When wurtzite GaN with 8.33% Zn and 8.33% Si on the cation sublattice (stress-free, single Ga40Zn4Si4N48 special quasirandom structure, lowest-barrier path found without constraints for polarization reversal in 48 formula units) is calculated with r2SCAN (remark: not checked against measurements), the ΔE_sw (switching barrier) is 102.2 meV per formula unit.
When indium- and chlorine-doped TiO2 anatase (2 In in place of titanium and 2 Cl in place of oxygen in 8 formula units) (minimum-energy arrangement among those tried, cell and ions relaxed to zero stress, Cm, a ≤ b along the undistorted anatase axes, single-domain state, fixed cell, 0 K) is calculated with LDA (remark: the same calculation in r2SCAN+rVV10 missed its lab check; the anatase cell is probably only metastable), the differential permittivity along a averaged over fields from −1 to +1 MV/cm is 20.1, the P_a(1 MV/cm) − P_a(0) is 1.69 μC cm⁻² and the energy stored per unit volume at 1 MV/cm in the a direction is 0.84 J/cm³.
When In/1T-HfSe2 monolayer with one upper-face Se monovacancy (one In atom, no substrate) (transition state for permeation through the layer) is calculated with r²SCAN+rVV10, the z coordinate relative to the sheet's mid-plane is -0.79 Å, the q_Bader(In) is 0.23 e, the shortest In-Se distance is 2.52 Å, the shortest In-Hf distance is 2.72 Å and the sheet deformation energy is 2.96 eV.
We ran transition-state theory on optB88-vdW//r²SCAN+rVV10 on NH3 adsorbed on a full inhibitor layer of bis(dimethylamino)dimethylsilane (bound by SiMe2(NMe2)2 + H* → SiC4H12N* + C2H7N; 0.7 per nm²) on methylated amorphous SiO2 (a model of SiOCH), with 2.8 Si-CH3 and 1.4 OH per nm² (1.45 nm² cell, gas at 10 Pa) (remark: r2SCAN+rVV10 missed its lab check on layers' densities and losses; one patch of a glass that a learned potential made; the slab may have a lower form) and found that its log10 of the fractional coverage of physisorbed or chemisorbed intact molecules in equilibrium with the gas at 250 °C, not counting reactions is -6.4.
When the reaction N-H* + Hf(MeCp)2Me2 → N-Hf(MeCp)2Me* + CH4 (Hf(MeCp)2Me2 = dimethylbis(methylcyclopentadienyl)hafnium) at a full inhibitor layer of acetylacetone (enol) (bound by Hacac + NH2* → C5H7O2* + NH3; 3.4 per nm²), less one molecule per cell, on NH2/NH-terminated amorphous Si3N4 (4.3 NH2/nm², 4.3 NH/nm²) (1.16 nm² supercell, gas pressure 10 Pa) is calculated with transition-state theory on ωB97M-V//r²SCAN+rVV10 (remark: not checked against measurements; a spectator ligand has slipped on or left its metal; its edge-sharing tetrahedra may be unusually reactive; one patch of a glass that a learned potential made; the slab has a lower form; with estimated vibrations), the log10 of the backward rate constant (s⁻¹) at 250 °C is 5.2.
When Pd_2 on TiN(111):NH, with NH in all sites of the next N layer (lowest-energy 2D structure, lying flat) is calculated with r²SCAN+rVV10 (remark: an idealized termination; the flat form isn't level), the shortest intracluster Pd–Pd distance is 2.57 Å, the shortest distance to a surface H atom is 1.91 Å, the Bader net charge on the supported cluster (positive = electron-deficient) is -0.11 e, the total Hirshfeld spin moment of the cluster is 0.0 μ_B and the binding energy of the cluster to the surface, relative to the free cluster in the same frozen geometry (positive if bound) is 2.02 eV.
We ran HSE06 on r²SCAN geometries on an O atom (bonded to 3 Ga at 1.88 to 2.02 Å) in amorphous In-Ga-Zn oxide (In:Ga:Zn = 2:3:1) (defect-free, quenched sample 2) (remark: such values missed their lab check; a learned potential made the glass) and found that its C_Q (e²qQ/h) of ¹⁷O is 5.35 MHz.
When the band of the Hf-Cl stretch of Cl bonded to Hf (mixed with the motion of the slab's own bonds; the lower in wavenumber of 2 such; one mode per cell) at the reacting site after the step HfCl4 → HfCl3* + Cl* on bare Si(100), with buckled dimers (p(2×2)) (1.2 nm² cell) is calculated with PBEsol (remark: the product may have lower forms; less sure, as it couples to atoms that were held), the harmonic vibrational wavenumber ν̃ is 321 cm^-1.